Task: estimate the r²SCAN+rVV10 result for the (001) surface of AgZn2InTe4 (space group I-42m) (ending in half a plane of Zn over 2 Te).
Answer: surface energy 0.47 J/m²

Q: What does DFT-r2SCAN give for a (001) slab of SrKPO4 (space group Pnma) (outermost layer Sr, subsurface 2 O, from the bulk band edges)?
A: The ionization potential is 4.90 eV.